Calculated properties

crystal, symmetry, system, method, remark, result
YRh3C, Pm-3m, r2SCAN structure, LAK, -, mean Fermi velocity 5.71 ×10⁵ m/s
isolated Ti⁰–Mn⁰ atom pair, -, "lowest electronic state found, relative to the separated-atom limit", scalar-relativistic Hartree-Fock, not checked against measurements, interaction energy (1.1 Å apart) 39.66 eV; interaction energy (1.2 Å apart) 27.18 eV; interaction energy (1.3 Å apart) 19.35 eV; interaction energy (1.4 Å apart) 14.12 eV; interaction energy (1.5 Å apart) 10.71 eV; interaction energy (1.6 Å apart) 8.401 eV